Computed values

Within HSE, Ge4SiC3 (P3m1) is found to have an average DOS within approximately ±0.2 eV of the Fermi level of 0.144 states/eV per atom. Within PBEsol+D3(BJ), TiSe (P63/mmc) (+0.5% uniaxial strain along [0001]) is found to have an average DOS within approximately ±0.2 eV of the Fermi level of 0.486 states/eV per atom, an avg. Fermi velocity vF of 2.566 10⁵ m/s, an elastic strain energy of 0.283 meV atom⁻¹ and a tension-positive uniaxial stress of 1.136 GPa. Within rMGGAC, BaCu2Al3 (P6/mmm) is found to have an average DOS within approximately ±0.2 eV of the Fermi level of 0.339 states/eV per atom. WMoRu3Ag3 (Amm2) was studied in r2SCAN+SOC, where its average DOS within approximately ±0.2 eV of the Fermi level equals 0.575 states/eV per atom. Ag3Si (Cmmm) was studied in HSE, where its average DOS within approximately ±0.2 eV of the Fermi level equals 0.252 states/eV per atom. Within HSE, TiNi5Al4 (P4/mmm) is found to have an average DOS within approximately ±0.2 eV of the Fermi level of 0.394 states/eV per atom. AgCu7 (Fm-3m) was studied in HSE03+SOC, where its average DOS within approximately ±0.2 eV of the Fermi level equals 0.255 states/eV per atom. Within r²SCAN, Cs2NaHgF6 (Fm-3m) (under 4 GPa) (remark: doubtful: the average over energy may be far from the value at the Fermi level itself, and can even change the other way) is found to have an average DOS within approximately ±0.2 eV of the Fermi level of 0.841 states/eV per atom. Within LAK, Mg2Sc6O (Fm-3m) is found to have an average DOS within approximately ±0.2 eV of the Fermi level of 0.901 states/eV per atom. MgSc3N (Pm-3m) was studied in r²SCAN, where its average DOS within approximately ±0.2 eV of the Fermi level equals 0.909 states/eV per atom, its Voigt–Reuss–Hill shear modulus equals 62.21 GPa, its Hill-averaged Young's modulus equals 153.7 GPa, its C11 equals 150.4 GPa, its C12 equals 69.84 GPa and its C44 equals 83.27 GPa. Fe3Co4Ge (P4/mmm) (under 8 GPa) was studied in r2SCAN+rVV10, where its average DOS within approximately ±0.2 eV of the Fermi level equals 0.310 states/eV per atom, its electron spin polarization in an energy window around EF equals -3.32 % and its maximum atom-resolved spin moment equals 3.118 Bohr magnetons. CoPt2NiAl4 (Cmmm) was studied in HISS+SOC, where its average DOS within approximately ±0.2 eV of the Fermi level equals 0.254 states/eV per atom.